crystal; space group; theory; result
triclinic MnNb₃P₆O₂₄; No. 1; r2SCAN+U; "B/G 3.30; compressional wave velocity 5.24 km/s; transverse sound velocity 2.43 km/s; v_m 2.74 km/s; Debye temperature θ_D 338 K; κ_min 0.97 W/m·K"
tetragonal AgMg₂Y₂; No. 139; r²SCAN; ΔH_f -0.17 eV per atom
orthorhombic Mn₂TeO₆; No. 57; r2SCAN+U; "⟨V_Bader⟩(Mn) 7.8 Å³; ⟨V_Bader⟩(Te) 8.7 Å³; ⟨V_Bader⟩(O) 12.2 Å³"
CaScInGa; P4mm; r²SCAN; "absorptive part of the interband relative permittivity at 0.5 eV 19; absorptive part of the interband relative permittivity at 0.75 eV 28; absorptive part of the interband relative permittivity at 1 eV 23; absorptive part of the interband relative permittivity at 1.25 eV 22; absorptive part of the interband relative permittivity at 1.5 eV 23; absorptive part of the interband relative permittivity at 2 eV 23"
triclinic Ca₃Sr₆Ba; No. 2; r²SCAN; "shortest Sr–Ca distance 4.12 Å; smallest calcium–calcium separation d_min 4.16 Å; shortest Ba–Sr distance 4.17 Å; shortest Ba–Ca distance 4.21 Å"
orthorhombic MgY; No. 65; r²SCAN; "yttrium 4d occupation number per atom 2.4; occupied Y 4d band centre relative to E_F -0.99 eV"
Na3SF; Pnma; r²SCAN; "electron mass parallel to the a-axis 0.35 m₀; conduction-band effective mass along c 0.35 m₀; electron effective mass m_e* along the b direction 0.36 m₀"
tetragonal InAuAg; No. 107; r²SCAN; D(E_F) 0.28 per eV per atom
Cs2Co3S4; Ibam; r2SCAN shifted to the HSE06 gap; "optical absorption edge at 1 μm⁻¹ (direct transitions only) 2.96 eV; computed absorption onset relative to the band gap 0.36 eV; optical absorption edge at 10 μm⁻¹ (direct transitions only) 3.10 eV; α at 589 nm (direct transitions only) 0.00 per μm; ideal PCE at 0.5 μm absorber thickness (direct transitions only) 4.3 %"
tetragonal Al₈Cr₄Sc; No. 139; r²SCAN; "d ln μ/d ln V of the magnetic moment μ 1.11; bulk modulus (K) 97.2 GPa"
trigonal ZrMgCl₆; No. 163; r2SCAN+rVV10; "electron effective mass for density of states calculations 17 m₀; CB effective density of states at 300 K 1.7e+21 cm⁻³; CB1–CB2 separation 0.00 eV; hole effective mass 2.2 m₀; valence band DOS mass 4.8 m₀; effective density of states at the valence band edge at 300 K 2.6e+20 cm⁻³"
tetragonal Mg₂NaRbSb₂; No. 99; r2SCAN+rVV10; energy offset between the first and second valence bands 0.00 eV